First-principles data

crystal, case, theory, remark, result
porous organosilica glass (SiCOH) with Me/Si = 2/3 (simulation cell: Si₂₇C₁₈O₄₅H₅₄), "reaction Si-O + NH3 → Si-NH2 + H-O of one molecule with one Si-O bond, in the cleavage product of one 1.64 Å bond selected for a low saddle-point energy, between the attacked Si (bonded to 3 O, 1 C) and the leaving O (bonded to 2 Si, bond angle 131°)", r²SCAN+rVV10, the glass is a bond-switching model, Bader charge of the attacked Si 3.11 e; Bader charge of the leaving O -1.50 e; Bader charge of the molecule's N -1.59 e; Bader charge of the transferred H 0.64 e
"hydrogenated amorphous silicon carbonitride (a-SiCN:H, 39 at.% H, Si₃₆N₂₂C₂₈H₅₄ cell)", "reaction Si-CH3 + HBr → Si-Br + CH4 of one molecule with one Si-CH3 bond, at one 1.87 Å bond picked for a low product, with the attacked Si bonded to 2 N and 2 C, and the leaving C to 3 H and 1 Si at angles of 110°, 111° and 113° to the bond, at the transition state", r²SCAN+rVV10, the glass is a bond-switching model, Bader charge of the attacked Si 2.91 e; Bader charge of the leaving C -0.70 e; Bader charge of the molecule's Br -0.59 e; Bader charge of the transferred H 0.28 e
hydrogenated amorphous silicon carbide (SiC:H) with 42% H (modelled as Si40C44H60), "reaction Si-CH3 + NH3 → Si-NH2 + CH4 of one molecule with one Si-CH3 bond, at one 1.89 Å bond picked as typical, with the attacked Si bonded to 4 C, and the leaving C to 3 H and 1 Si at angles of 104°, 109° and 122° to the bond, at the transition state", r²SCAN+rVV10, the glass is a bond-switching model, Bader charge of the attacked Si 2.73 e; Bader charge of the leaving C -0.39 e; Bader charge of the molecule's N -1.46 e; Bader charge of the transferred H 0.48 e